Calculations on BCl$_3$/Ir(111) with detailed balance with unit sticking on optB88-vdW//rev-vdW-DF2 (remark: the same calculation in rev-vdW-DF2 missed its lab check on binding energies) yield a log10 k$_{des}$(200 °C) in s⁻¹ of 4.2, a log10 k$_{des}$(300 °C) in s⁻¹ of 6.3 and a log10 k$_{des}$(400 °C) in s⁻¹ of 7.8.
With HSE06 on r²SCAN geometries, we obtain for 1/2[1$\bar{1}$0](111) slip in GaSb [F$\bar{4}$3m] (shuffle plane, 2% in-plane biaxial compression) (remark: not checked against measurements; the cell has little or no gap) an unstable stacking fault energy γ$_{usf}$ with relaxation only normal to the slip plane of 1053 mJ/m².
Calculations on the point defect Ir$_{\mathrm{i}}$ in low quartz (O$_2$Si) (charge +1, spin 1, about C2 symmetry, nucleus: O with 2 Si at 1.62 to 1.64 Å, 2.58 Å from the atom with the most spin, mean of 2 alike) with PBEsol on HSE06 geometries yield an isotropic ¹⁷O hyperfine constant A$_{iso}$ of -30.2 MHz, a ¹⁷O dipolar hyperfine coupling T (A∥ = a$_{iso}$ + 2T) of -4.39 MHz, an oxygen-17 quadrupole coupling constant (QCC) of -4.98 MHz and a Voronoi spin population of the atom of 0.069 electrons.
Calculations on a single N adatom on Cu(100) with PBEsol (remark: the same calculation in r2SCAN+rVV10 missed its lab check on barriers) yield an E$_d$ (hopping, easiest direction) of 1.733 eV.
With HSE06, we obtain for amorphous indium zinc oxide (In:Zn = 5:1 in atomic ratio) with interstitial oxygen (site that at defect charge 0 hosts a peroxo group, with two O–In bonds of 2.12 and 2.19 Å from one O and two of 2.18 and 2.42 Å from the other) (remark: a learned potential made the glass; not checked against measurements, and a related check on crystals missed; a single hole may be bound too weakly; one site in one model) a defect correlation energy U_eff of -1.05 eV.
With transition-state theory with Eckart tunneling on PBE0-D3(BJ)//ωB97X-D3(BJ), we obtain for the ligand redistribution Rh(CH$_2$CHCH$_2$)$_3$(g) + SiH$_2$Cl$_2$(g) → Rh(CH$_2$CHCH$_2$)$_2$Cl(g) + SiH$_2$ClCH$_2$CHCH$_2$(g) (remark: not checked against measurements; part of the path wasn't followed, so the barrier may be higher) a log10 of the high-pressure-limit rate constant (cm³ molecule⁻¹ s⁻¹) at 100 °C of -25.5, a log10 of the high-pressure-limit rate constant (cm³ molecule⁻¹ s⁻¹) at 200 °C of -23.4, a log10 of the high-pressure-limit rate constant (cm³ molecule⁻¹ s⁻¹) at 300 °C of -22.0 and a log10 of the high-pressure-limit rate constant (cm³ molecule⁻¹ s⁻¹) at 400 °C of -21.0.
With rev-vdW-DF2, we obtain for CCC adsorbed at the (011) face of IrSi with Si termination (axis convention b < a < c) (remark: this method missed its lab check) a reaction energy of formation from gaseous CH$_4$ and gaseous H$_2$ of 6.32 eV.
Calculations on tin substituting for gallium together with added hydrogen near the amorphous HfO$_2$/amorphous InGa$_3$Zn$_2$O$_8$ interface (a-InGa$_3$Zn$_2$O$_8$ side of interface 1, d = 6.3 Å) with r2SCAN (remark: one site in one model; this method missed its lab check) yield an equilibrium O-H bond length, charge state +2 of 0.987 Å, a harmonic O–H stretching wavenumber in charge state +2 of 3307 cm^-1, an anharmonic ν(O-H), q = +2 of 3006 cm^-1, a harmonic vibrational frequency of the O-D stretch, charge +2 of 2407 cm^-1 and an anharmonic stretch wavenumber of the O-D bond, charge +2 of 2250 cm^-1.
With r²SCAN+rVV10//rev-vdW-DF2, we obtain for the decomposition of adsorbed SiCl$_2$N(C(CH$_3$)(NCH$_3$))(CH$_3$) to adsorbed Me-amd and SiCl$_2$ on Ni-terminated δ-phase Ni$_2$Si(100) (lattice parameters b < a < c) (Me-amd: N,N'-dimethylacetamidinate) (remark: not checked against measurements) a reaction energy at infinite separation of the adsorbed species of 0.07 eV.
With r²SCAN+rVV10, we obtain for a shorted PbZr$_{0.5}$Ti$_{0.5}$O$_3$ FeCAP (P4mm phase, (001) orientation) with NiO$_2$-terminated LaNiO$_3$(001) on both sides (17 cation planes thick, ending in PbO, ordered alloy, cubic perovskite LaNiO3 strained to fit the film, abrupt single-domain model) (remark: the same calculation in HSE06 missed its lab check; the electrode is strained by up to 5.1%; sensitive to spin; carriers spilled into the film in r2SCAN+rVV10, so barriers and fields reflect a pinned band edge, not the interface) an n-type SBH (polarization away from the interface) of 3.10 eV, a conduction-band offset from the electrode Fermi level (P toward the interface) of 1.66 eV, a φ$_{Bp}$ at the interface where P points from the electrode into the film of -0.28 eV and a p-type SBH (polarization into the interface) of 1.16 eV.
With r²SCAN+rVV10, we obtain for the reaction C4H9S* → C4H8 + S* + H* at a full inhibitor layer of butanethiol (bound by BuSH + OH* → C4H9S* + H2O; 3.3 per nm²) on a-HfO$_2$ with an OH site density of 6.7 sites/nm² (A = 1.19 nm² per cell) (remark: one patch of a glass that a learned potential made) a q$_{Bader}$ of the reacting O atom at the transition state of -1.31 e, a q$_{Bader}$ of the reacting S atom at the transition state of -1.02 e and a q$_{Bader}$ of the reacting H atom at the transition state of 0.46 e.
With scalar-relativistic PBE0, we obtain for an isolated pair of neutral Mg and Ag atoms (lowest electronic state found, head-on collision, by centre-of-mass energy) (remark: not checked against measurements) an internuclear separation at closest approach for E = 1 eV of 1.950 Å, an internuclear separation at closest approach for E = 3 eV of 1.778 Å, an internuclear separation at closest approach for E = 10 eV of 1.518 Å, an internuclear separation at closest approach for E = 30 eV of 1.264 Å, an internuclear separation at closest approach for E = 100 eV of 0.997 Å and an internuclear separation at closest approach for E = 300 eV of 0.747 Å.
Calculations on Co cluster with 4 atoms on Ta(110) (lowest-energy structure found, unreacted with the surface) with r²SCAN+rVV10 (remark: this method missed its lab check) yield a binding energy per atom relative to isolated adatoms (positive = bound) of 0.04 eV, a detachment energy of one atom to an isolated adatom of 0.10 eV, a per-atom atomization energy of the supported cluster, to free atoms and the bare surface of 4.69 eV and a fragmentation energy into adsorbed clusters of 2 and 2 atoms of 0.17 eV.
Calculations on gaseous SiH2(OEt)2 (name: diethoxysilane) with ωB97X-D3(BJ) yield a Hirshfeld charge on Si of 0.44 e, a Hirshfeld charge q per single-atom H ligand on the central Si of -0.08 e and a Hirshfeld charge on each ethoxo ligand of -0.14 e.
With r²SCAN-D4//ωB97X-D3(BJ), we obtain for the gas-phase protolysis Mo(N(CH3)2)4 + CH3OH → Mo(N(CH3)2)3(CH3O) + HN(CH3)2 (remark: the same calculation in ωB97M-V missed its lab check on activation energies) an activation enthalpy at 298 K relative to the separated reactants on the singlet surface of 3.0 kJ mol⁻¹.
With r2SCAN, we obtain for the (C$_{\mathrm{O}}$–C$_{\mathrm{O}}$) defect complex in corundum (Al$_2$O$_3$) (charge +2, C1 symmetry, local vibrational mode: the only one, mainly a stretch of C-C) (remark: its lab check passed, but had no case like this) a harmonic vibrational frequency shift on substituting ¹³C for both ¹²C atoms of the defect of -73.1 cm^-1.
With PBEsol on r²SCAN geometries, we obtain for interstitial Ru in amorphous ZrO$_2$ (charge state q = 0, lowest-energy site per supercell, averaged over supercells) (remark: not checked against measurements; a learned potential made the glass) an incorporation energy with respect to bulk Ru of 2.92 eV and a solution energy relative to a free Ru atom of -4.85 eV.
Calculations on an O atom (bonded to 1 In, 1 Ga and 1 Zn at 1.88 to 2.05 Å) in a-InGaZnO$_4$ at a low density of 5.53 g/cm³ (quenched, defect-free, sample ID 7) with HSE06 on r²SCAN geometries (remark: such values missed their lab check; a learned potential made the glass; the sign means little, as η is near 1) yield a ¹⁷O quadrupole coupling constant (C_Q) of -4.91 MHz.
Calculations on the point defect Y$_{\mathrm{B}}$ in c-AsB (neutral, off-site Y, vacancy–interstitial-like, defect concentration 1×10²⁰ cm⁻³, 300 K, RTA) with PBEsol (partly with r²SCAN force constants) + T-matrix and Boltzmann transport (remark: the same calculation in r2SCAN missed its lab check; from a small supercell, whose images affect the defect strongly) yield a frequency up to which the spectral thermal conductivity integrates to 50% of κ$_{lat}$ of 1.5 THz and a phonon mean free path ℓ at which the normalised accumulated κ is 50% of 1100 nm.
With r²SCAN with HSE06 band edges, we obtain for Zr on Ga's site in zinc-blende GaP [F-43m] (remark: this method missed its lab check) a max. stable charge state q of 1 e and a lowest stable net charge of -1 e.
Calculations on the gas-phase electron-impact dissociative ionization MoCl$_4$(NH$_2$) + e⁻ → Cl⁺ + MoCl$_3$(NH$_2$) + 2e⁻ with r²SCAN-D4//ωB97X-D3(BJ) (remark: not checked against measurements) yield a reaction threshold energy from thermochemistry at 0 K of 15.77 eV.
With ωB97M-V//ωB97X-D3(BJ), we obtain for the gas-phase electron-impact dissociative ionization WI + e⁻ → I⁺ + W + 2e⁻ (remark: not checked against measurements; includes a large, rough spin-orbit shift; a ground state's spin is unsure) a reaction threshold energy from thermochemistry at 0 K of 13.19 eV.
With r2SCAN, we obtain for an In atom (neighbours O at 2.06, 2.07, 2.17, 2.27, 2.36 and 2.46 Å; nearest metal Zn at 3.17 Å; 3.31 Å from the defect) at interstitial H (charge 0; as H on metal; nearest metals Zn at 1.7 Å, Zn at 2.1 Å, Zn at 2.8 Å, Zn at 3.0 Å and Zn at 3.1 Å) in amorphous InZnO_x (In/Zn = 1/3) (remark: a learned potential made the glass; the structure isn't a minimum in HSE06; this form is never the stable one in HSE06) an integrated s spin density within the atom's PAW sphere of -0.001 electrons, an atomic p spin population (PAW sphere) of -0.001 electrons and a n$_d$↑ − n$_d$↓ in the atom's PAW sphere of 0.000 electrons.
With r²SCAN+rVV10, we obtain for a shorted capacitor of wurtzite Al0.67Sc0.33N (0001) between Al(111) electrodes (8 cation planes thick, ordered alloy with zigzag chains of the rarer cation, fcc Al strained to fit the film, abrupt single-domain model, with 1/3 H added for each outermost cation at its top interface, polarized away from the top interface) (remark: not checked against measurements; an electrode reconstructed) an electric field across the film thickness (negative when opposing the polarisation) of 1.0 MV/cm.
Calculations on the gas-phase reaction [V(NMe2)4]2 → 2 V(NMe2)4 with ωB97M-V//PBE0-D3(BJ) (remark: not checked against measurements; a ground state's spin is unsure; the dimer is a loose pair) yield a dissociation enthalpy at 298 K of 20.2 kJ mol⁻¹, a Gibbs free energy of reaction at 298 K and 1 bar of -31 kJ mol⁻¹, a Gibbs free energy of reaction at 500 K and 1 bar of -69 kJ mol⁻¹ and a Gibbs free energy of reaction at 700 K and 1 bar of -106 kJ mol⁻¹.
With RPBE, we obtain for GeRh$_3$Y$_2$ [R$\bar{3}$m] (remark: not checked against measurements) an a-axis ρ₀λ figure of merit in the constant-mean-free-path approximation of 20.9 ×10⁻¹⁶ Ω m², a (ρ₀λ)_c, constant mean free path of 8.22 ×10⁻¹⁶ Ω m² and a directionally averaged resistivity–mean free path product, constant-λ approximation of 13.8 ×10⁻¹⁶ Ω m².
With r2SCAN, we obtain for aluminum substituting for nickel at the Σ5 (310)[001] symmetric tilt grain boundary in fluorite NiSi$_2$ (solute concentration at the boundary of 1 atom/0.92 nm²) (remark: not checked against measurements; the fracture surfaces are metastable; the cut leaves faces that lie above the crystal's plain ones) a change in ideal work of separation per segregant atom, Rice-Wang thermodynamic model, segregant remaining at its as-fractured site (negative if embrittling) of -0.31 eV, a ΔW$_{sep}$ per unit area, no solute redistribution after cleavage of -0.05 J m⁻² and a solute segregation energy to the free surface of NiSi$_2$, substitutional bulk reference, no migration to another surface site after cleavage (negative favours segregation) of -2.45 eV.
Calculations on an unsupported (011) nanosheet comprising 8 cationic layers of orthorhombic Pbcn-ZrO$_2$ (3 adsorbed H$_2$O per face per 38 Å² surface unit cell, indices based on a 5.0 × 5.6 × 5.2 Å unit cell) with r²SCAN+rVV10 (remark: not checked against measurements; the Pbcn crystal isn't quite a minimum; sensitive to the arrangement of H; the k-mesh can miss a band edge) yield an E$_{vac}$ − E$_{CBM}$(bulk) at the surface with the higher vacuum level of 1.80 eV and a bulk-based EA of the surface with the lower E$_{vac}$ of 1.27 eV.
Calculations on the gas-phase reaction Sb(CF3)3 → Sb(CF3)2 + CF3 with a collision-limit estimate on ωB97M-V//PBE0-D3(BJ) (remark: not checked against measurements) yield a log10 of the upper-bound first-order rate constant (s⁻¹) in the high-pressure limit at 200 °C of -5.6, a log10 of the upper-bound first-order rate constant (s⁻¹) in the high-pressure limit at 300 °C of -1.2 and a log10 of the upper-bound first-order rate constant (s⁻¹) in the high-pressure limit at 400 °C of 1.9.
Calculations on the gas-phase reaction MoO → Mo + O with a collision-limit estimate on ωB97M(2)//PBE0-D3(BJ) (remark: not checked against measurements) yield a log10 of the upper-bound first-order rate constant (s⁻¹) in the high-pressure limit at 200 °C of -43.8, a log10 of the upper-bound first-order rate constant (s⁻¹) in the high-pressure limit at 300 °C of -33.5 and a log10 of the upper-bound first-order rate constant (s⁻¹) in the high-pressure limit at 400 °C of -26.3.
With transition-state theory on ωB97M-V//r²SCAN+rVV10, we obtain for the reaction OH* + aniline → NHPh* + H2O on β-Si$_3$N$_4$(0001) surface terminated with 6.0 OH nm⁻² and 6.0 NH nm⁻² (1.50 nm² supercell, gas pressure 10 Pa) (remark: not checked against measurements; the slab has a lower form) an Arrhenius-form activation energy for release of the gaseous product from the surface at 250 °C of 0.37 eV and a log10 k in s⁻¹ for the product desorption step at 250 °C of 11.6.
Calculations on tetragonal (P42/nmc) HfO2 with Ti on 6.25% of the cation sites (clamped to the polar phase's (001) plane at -3% biaxial strain, in its own lowest orientation, one quasi-random Hf30Ti2O64 cell) with r²SCAN+rVV10 (remark: the tetragonal cell is distorted, and is tetragonal only on average) yield a cell volume normalised by the number of cation sites of 32.38 Å³ and an average in-plane stress (positive = tensile, negative = compressive) of -11.0 GPa.